DFT results

Calculations on the B2 ErMg (100)/monoclinic La2Si2O7 (011) interface with r²SCAN+rVV10 with HSE06 band edges (remark: this method failed a lab check: a barrier's change between two metals on one substrate; 4f levels left out) yield an n-type SBH of 1.68 eV and a p-type SBH of 5.27 eV.

With r²SCAN with HSE06 band edges, we obtain for ErSi on SiGe(001) (remark: this method failed a lab check: a barrier's change between two contacts on one III–V crystal; this method failed a lab check: a barrier's change between two nitrides or other such compounds on Si or Ge; 4f levels left out) an n-type SBH of 0.589 eV and a p-type SBH of 0.445 eV.